Crystal	Space group	Case	Theory	Remark	Result	expt.
LiLaSn2	Cmcm	(001) surface, 11.3 Å film	r2SCAN	-	specific surface energy 0.7 J/m²	-
calcium indium lead bromide CaIn2PbBr6	R3	neutral Ca-on-In antisite (site 1 of 2), cell size N_atoms = 30	HSE06	-	calculated largest eigenvalue gap in the neighborhood of the Fermi level 2.011 eV; calculated energy gap between occupied and unoccupied states 1.201 eV; total magnetic moment per cell 1 μB; largest on-site spin moment 0.233 μB	-
KLaGeS4	P21	-	HSE06	-	calculated largest eigenvalue gap in the neighborhood of the Fermi level 3.521 eV; calculated energy gap between occupied and unoccupied states 3.521 eV	band gap = 3.4 eV (monoclinic)
intermetallic Fe5CoPd2Ni2	P4/mmm	-	MACE-MPA-0 (machine-learned potential)	-	formation energy per atom 0.0 eV per atom	-
intermetallic IrCoNiAl3	P3m1	Ru atom occupying a Ni lattice site, 1 in every 6 substituted	r2SCAN	-	electronic density of states near the Fermi level (within about 0.4 eV) 0.273 states/eV per atom; spin polarization around the Fermi energy 30.91 %; largest on-site spin moment 1.144 μB	-
intermetallic Rh3Sn4	C2/m	-	r2SCAN	-	min. internuclear distance 2.650 angstrom	-
scandium indium aluminum nitride Sc4InAl2N7	R-3m	-	HSE06	-	calculated largest eigenvalue gap in the neighborhood of the Fermi level 1.831 eV; calculated energy gap between occupied and unoccupied states 1.831 eV	-
natrochalcite-type NaH3Co2Mo2O10	-	-	HSEsol	-	calculated largest eigenvalue gap in the neighborhood of the Fermi level 3.885 eV; calculated energy gap between occupied and unoccupied states 3.885 eV; largest on-site spin moment 2.704 μB	-
ordered YTe0.5S0.5	P63/mmc	-	LDA	doubtful: it includes the strain energy of another functional's geometry	formation energy per atom -1.9 eV per atom	-
CmPd3	-	slab model of the (111) surface, ~7 Å thick, outermost Cm replaced by Hf	HSE06	-	work function 4.6 eV	-
RbK2SbBr6	R3	neutral Rb-site vacancy, cell size N_atoms = 40	PBEsol	-	total magnetic moment per cell 0.977 μB; largest on-site spin moment 0.056 μB	-
chalcopyrite CdSnAs2	I-42d	Zr atom occupying a Sn lattice site, 1 in every 8 substituted	N12	doubtful: it includes the strain energy of another functional's geometry	energy of substitution -0.2 eV	-
lanthanum scandium rhodium germanide La2ScRh4Ge3	C222	Zn atom occupying a Ge lattice site (5-fold site), 1 in every 9 substituted	r2SCAN+SOC	-	electronic density of states near the Fermi level (within about 0.4 eV) 0.580 states/eV per atom	-
intermetallic NiCuAl4	P-3m1	-	r2SCAN	-	electronic density of states near the Fermi level (within about 0.2 eV) 0.329 states/eV per atom	-
palladium nickel germanide PdNiGe	P4/nmm	As atom occupying a Ge lattice site, 1 in every 8 substituted	PBEsol	-	energy of substitution 0.5 eV	-
scandium zinc selenide Sc6ZnSe5	C2/m	(010) facet, 5.7-Å-thick slab	r2SCAN	-	work function 3.1 eV	-